SiO2 on Si0.75Ge0.25(001) strained to Si, O atom (bonded to 2 Si at 1.65 Å with an angle of 147°; 4.2 Å from the defect's centre; 0.2 Å into the Si0.75Ge0.25 from the interface) at interstitial H (charge -1; 0.2 Å into the amorphous SiO2 from the interface) in a stack by PBEsol ΔSCF on HSE06 geometries (remark: atoms' shifts narrowly missed their lab check; one small model of the interface; the alloy is an ordered stand-in; includes this model's interface dipole) => core-level O 1s binding-energy shift (relative to the mean line inside the amorphous SiO2 without the defect) -1.51 eV, initial-state part of the O 1s shift (relative to the mean line inside the amorphous SiO2 without the defect) -0.12 eV, final-state (screening) part of the O 1s shift (relative to the mean line inside the amorphous SiO2 without the defect) -1.39 eV
(101) surface of α-cristobalite SiO2 with a single-silanol density of 4.9 nm⁻², O atom (in a molecule with no bond to the surface; bonded to C; accepting 2 H bonds from O) of intact adsorbed tBuCOOH, coverage 0.61 per nm² by HSE06 ΔSCF on r2SCAN+rVV10 geometries (remark: not checked against measurements) => core-level O 1s binding-energy shift (relative to O bonded to C in gaseous tBuCOOH) 0.15 eV
InGaZnO4 in the amorphous state, O atom (neighbours Ga at 1.82 Å (which has 4 O), Ga at 1.84 Å (4 O), Zn at 2.05 Å (6 O); 2.88 Å from the defect) at an O vacancy (charge 0; the missing O was bonded to 2 Ga and 1 Zn; nearest metals Ga at 1.1 Å, Zn at 2.1 Å, Ga at 2.8 Å, Ga at 3.0 Å and Ga at 3.2 Å) by r2SCAN ΔSCF (remark: not checked against measurements; a learned potential made the glass) => core-level O 1s binding-energy shift (relative to its element's mean in the defect-free film) 0.12 eV
SiO2/Si(001) (biaxial strain: 1.5%, compressive), O atom (bonded to 2 Si at 1.63 to 1.65 Å with an angle of 132°; 3.3 Å from the defect's centre; 1.8 Å into the amorphous SiO2 from the interface) at an O vacancy (charge 0; 0.4 Å into the Si from the interface) in a stack by PBEsol ΔSCF on HSE06 geometries (remark: atoms' shifts narrowly missed their lab check; one small model of the interface) => core-level O 1s binding-energy shift (relative to the same atom without the defect) 0.03 eV, initial-state part of the O 1s shift (relative to the same atom without the defect) 0.07 eV, final-state (screening) part of the O 1s shift (relative to the same atom without the defect) -0.04 eV
amorphous In-Ga-Zn oxide (In:Ga:Zn = 4:2:3), O atom (neighbours Zn at 1.94 Å (which has 4 O), Ga at 2.06 Å (5 O), Zn at 2.12 Å (5 O), In at 2.30 Å (5 O); 3.25 Å from the defect) at an O vacancy (charge 0; the missing O was bonded to 3 In and 1 Zn; nearest metals In at 1.8 Å, Zn at 1.8 Å, In at 2.5 Å, In at 3.1 Å and Zn at 3.6 Å) by r2SCAN ΔSCF (remark: not checked against measurements; a learned potential made the glass) => core-level O 1s binding-energy shift (relative to its element's mean in the defect-free film) -0.29 eV
monoclinic Ga2O3, Ga-site Al, charge 0, on the Ga site with 6 O at 1.94 to 2.07 Å, atom: O with 2 Ga at 1.84 to 1.95 Å and 1 Al at 1.88 Å, 1.9 Å from the defect by PBEsol ΔSCF on r2SCAN geometries (remark: such values missed their lab check) => core-level O 1s binding-energy shift (relative to the same site in the perfect crystal) -0.01 eV, core-level O 1s binding-energy shift (relative to the mean over O's sites in the perfect crystal) -0.23 eV
monoclinic HfO2 [#14], Hf-site Li, charge -3, atom: O with 2 Hf at 1.96 to 2.03 Å and 1 Li at 2.01 Å, 2.0 Å from the defect by r2SCAN ΔSCF (remark: such values missed their lab check) => core-level O 1s binding-energy shift (relative to the same site in the perfect crystal) -1.37 eV, core-level O 1s binding-energy shift (relative to the mean over O's sites in the perfect crystal) -1.61 eV, initial-state part of the O 1s shift (relative to the same site in the perfect crystal) -1.34 eV, final-state (screening) part of the O 1s shift (relative to the same site in the perfect crystal) -0.03 eV
clean bixbyite In2O3(111) surface, O atom (in ClMoO2; bonded to Mo, and to In of the surface; one of 2 alike) of the adsorbed product of the step MoO2Cl2 → MoO2Cl* + Cl*, coverage 0.56 per nm² by r2SCAN ΔSCF on r2SCAN+rVV10 geometries (remark: not checked against measurements; the product may have lower forms) => core-level O 1s binding-energy shift (relative to O bonded to Mo in gaseous MoO2Cl2) -1.90 eV, initial-state part of the O 1s shift (relative to O bonded to Mo in gaseous MoO2Cl2) -0.52 eV, final-state (screening) part of the O 1s shift (relative to O bonded to Mo in gaseous MoO2Cl2) -1.38 eV
HfO2/SiO2/Si0.75Ge0.25(001) (channel strained to Si), O atom (bonded to 2 Si at 1.60 to 1.68 Å with an angle of 147°; 2.6 Å from the defect's centre; at the Si0.75Ge0.25/SiO2 interface at the channel's upper face) at interstitial H (charge +1; 0.9 Å into the Si0.75Ge0.25 from the Si0.75Ge0.25/SiO2 interface at the channel's upper face) in a stack by PBEsol ΔSCF on HSE06 geometries (remark: atoms' shifts narrowly missed their lab check; one small model of the interface; the alloy is an ordered stand-in; a final state kept from drawing electrons into an empty level) => core-level O 1s binding-energy shift (relative to the mean line inside the amorphous SiO2 on the channel's upper face without the defect) -0.15 eV, initial-state part of the O 1s shift (relative to the mean line inside the amorphous SiO2 on the channel's upper face without the defect) 0.86 eV, final-state (screening) part of the O 1s shift (relative to the mean line inside the amorphous SiO2 on the channel's upper face without the defect) -1.01 eV
bixbyite O3Y2, Y-site Sn, charge -1, on the Y site with 6 O at 2.28 Å, atom: O with 3 Y at 2.17 to 2.27 Å and 1 Sn at 2.55 Å, 2.5 Å from the defect by r2SCAN ΔSCF (remark: such values missed their lab check) => core-level O 1s binding-energy shift (relative to the perfect crystal) -0.78 eV, initial-state part of the O 1s shift (relative to the perfect crystal) -0.55 eV, final-state (screening) part of the O 1s shift (relative to the perfect crystal) -0.23 eV
amorphous multicomponent oxide with In, Ga and Zn cations in a mole ratio of 2:1:2, O atom (neighbours Ga at 1.84 Å (which has 4 O), Ga at 1.90 Å (3 O), In at 2.10 Å (5 O); 2.87 Å from the defect) at an O vacancy holding one H (charge -1; as H on metal; the missing O was bonded to 2 Ga and 1 Zn; nearest metals Zn at 1.7 Å, Ga at 1.8 Å, Ga at 2.6 Å, Zn at 2.9 Å and In at 3.2 Å) by r2SCAN ΔSCF (remark: not checked against measurements; a learned potential made the glass; it may ionize in a larger cell; metals trap two of the electrons, and in HSE06 such forms are almost never as stable as charge +1; includes a lasting rearrangement of the glass; without the cell's charged background, about 0.2 eV higher per unit of positive charge) => core-level O 1s binding-energy shift (relative to its element's mean in the defect-free film) 0.12 eV
amorphous Al2O3 on amorphous InGaZnO4, O atom (bonded to 3 Al at 1.78 to 1.89 Å; 2.9 Å from the defect's centre; 5.3 Å into the amorphous Al2O3 from the interface) at an O vacancy with added Cl (charge +1; 5.2 Å into the amorphous Al2O3 from the interface) in a stack by HSE06 ΔSCF (remark: atoms' shifts narrowly missed their lab check; one small model of the interface) => core-level O 1s binding-energy shift (relative to the same atom without the defect) 0.73 eV